DFT results

substitutionally doped TiO2 (α-PbO2 prototype, 16 formula units) with Sr occupying 1 of the Ti sites and F occupying 2 of the O sites, lowest in energy of the arrangements tried, cell shape and volume relaxed
functional: HSE06 on r2SCAN+rVV10 geometries
remark: the same calculation in r2SCAN+rVV10 missed its lab check; the rutile cell can't hold a distortion that may lower it; the α-PbO2-type cell is partly reconstructed; these methods wrongly put other TiO2 phases below rutile; the α-PbO2-type cell's phonons weren't tested
ΔE vs. rutile: -25.2 meV per formula unit

polar orthorhombic (Pca21) HfO2 with Ce on 12.5% of the cation sites, with the dopants filling adjacent cation planes in turn, normal to the polar phase's a axis, stress-free, Hf28Ce4O64 cell, uniform polarization reversal with the polar and spacer layers swapping roles
functional: r2SCAN+rVV10
remark: not checked against measurements
energy difference between the reversed and initial states at fixed dopant positions: -0.1 meV per formula unit
Ps = ΔP/2 along the c axis: 51.0 μC/cm²

hexafluoroacetylacetone (enol) adsorbed on hydroxylated monoclinic ZrO2(-111), with 4.5 bridging OH per nm², coverage 0.75 per nm², reacted: split into C5HO2F6 (on Zr) and H (on O), 1 O-H bond opened
functional: ωB97M-V//r2SCAN+rVV10
remark: not checked against measurements; other products may be lower
adsorption energy of the reacted state relative to the gas-phase molecule (negative if exothermic): -2.18 eV

gas-phase ion-pair formation e⁻ + Ta(OEt)3 → Ta(OEt)2⁺ + OEt⁻ + e⁻
functional: r2SCAN-D4//ωB97X-D3(BJ)
remark: not checked against measurements; a ground state's spin is unsure
thermochemical onset at 0 K: 9.46 eV

RuYB2 [Pnma], r2SCAN-relaxed structure, b < a < c
functional: r2SCAN + Boltzmann transport with a constant relaxation time
remark: this method missed its lab check on Hall coefficients for a constant mean free path
normal Hall coefficient at 295 K (low field along a, negative for n-type conduction): 5.46 ×10⁻¹⁰ m³/C
ordinary RH at 295 K (H ∥ b, low-field limit, negative if electron-like): 6.59 ×10⁻¹⁰ m³/C
weak-field ordinary Hall constant at 295 K for a c-axis field (positive if hole-like): 5.27 ×10⁻¹⁰ m³/C
directional mean of the ordinary Hall coefficient for ωcτ ≪ 1 at 295 K (RH < 0 for electrons): 5.77 ×10⁻¹⁰ m³/C

near-interface O vacancy with incorporated N in the HfO2/Si(001) stack, 0.3 Å into the amorphous HfO2 from interface 1, the upper (001) face of Si against HfO2
functional: HSE
remark: one site in one model; includes a wider rearrangement of the stack; not checked against measurements
nitrogen binding energy (positive when bound, relative to the free atom) for a charge-conserving reaction at q = +1: 7.85 eV

am-InGaZnO4, In atom (with a share of the trapped electrons; neighbours O at 2.11, 2.12, 2.19 and 2.36 Å; nearest metal In at 3.07 Å; 1.75 Å from the defect) at an O vacancy (charge 0; the missing O was bonded to 3 In and 1 Ga; nearest metals In at 1.8 Å, In at 2.0 Å, In at 2.2 Å, Ga at 2.4 Å and Ga at 3.3 Å)
functional: r2SCAN ΔSCF
remark: not checked against measurements; a learned potential made the glass
EB(In 3d) − ⟨EB(In 3d, defect-free film)⟩: -0.25 eV

diamond cubic silicon [Fd-3m], Au_Si–F_i center, charge 0, spin 1, about Cs symmetry, nucleus: Si with 4 Si at 2.36 Å, 3.72 Å from the atom with the most spin, mean of 2 alike
functional: r2SCAN on HSE06 geometries
remark: the ground state is unsure
local spin population from Voronoi analysis: 0.022 electrons

layered Sr-doped Pca2₁ HfO2, Sr on 6.25% of cation sites filling adjacent cation planes ⊥ b in turn, with compensating vacancies on 3.12% of O sites, zero stress, Hf30Sr2O62 supercell, homogeneous switching with the polar and spacer layers exchanging roles
functional: GGA-PBEsol
remark: the same calculation in r2SCAN+rVV10 missed its lab check; real films switch at far lower fields
homogeneous-switching coercive field from the path's steepest slope, forward: 15.5 MV/cm
theoretical intrinsic coercivity from the steepest slope of the polarization-reversal path, backward: 11.1 MV/cm

near-interfacial O_i defect in an a-HfO2/a-In3GaZn2O8 stack, 0.4 Å into the amorphous In3GaZn2O8 from interface 1, bonded to 1 Hf + 1 O + 2 Zn at charge 0, bonded to 2 In + 2 Zn at charge -2
functional: r²SCAN
remark: one site in one model; not converged with the cell's size; the same calculation in HSE06 missed its lab check
Hubbard U of the defect level, U_eff, with q = -1 as the middle charge state: -0.52 eV

gas-phase dissociative electron attachment e⁻ + SnCl3(dmae) → SnCl3⁻ + dmae, dmae: 2-dimethylaminoethoxo
functional: B2GP-PLYP-D3(BJ)//ωB97X-D3(BJ)
remark: not checked against measurements
thermochemical onset at 0 K: -0.24 eV

gas-phase dissociative ionization e⁻ + AlMeCl → AlCl⁺ + CH3 + 2 e⁻
functional: PBE0-D3(BJ)//ωB97X-D3(BJ)
remark: not checked against measurements
thermochemical onset at 0 K: 10.70 eV

Cu(111) (clean surface), tris(dimethylamino)(methyl)silane adsorbed, 0.88 nm² slab cell, gas phase at 10 Pa
functional: transition-state theory on optB88-vdW//r2SCAN+rVV10
remark: not checked against measurements
log10 of the equilibrium site occupancy (fraction of sites) by the intact molecule at 250 °C, neglecting reactions: -9.4

β-ZrF4(100) with one additional formula unit of ZrF4, reaction ZrCl* + 3 F* → ZrF3Cl(g) at the added Zr atom (originally bonded to 6 F), simulation cell with a 1.54 nm² cross-section parallel to the surface
functional: rev-vdW-DF2//r2SCAN+rVV10
remark: not checked against measurements
energy cost of releasing the etch product from the surface into the gas phase: 1.27 eV

reaction NH2* + O* → NH* + OH* on the Al/Sc-terminated Al3Sc(111) surface
functional: optB88-vdW//rev-vdW-DF2
remark: not checked against measurements
reaction energy relative to isolated adsorbed species, without coadsorbate interactions: 0.56 eV

missing O atom near the interface of amorphous Al2O3 with amorphous InGaZnO4, distance to interface 2 = 1.6 Å, in a-InGaZnO4, nearest neighbors 2 × In, 2 × Zn
functional: TASK
remark: one site in one model; the glass itself may hold the carrier; includes a wider rearrangement of the stack; not converged with the cell's size; a lower structure may be missing; the same calculation in HSE06 missed its lab check
(+2/0) charge transition level above the a-InGaZnO4 VBM: 2.08 eV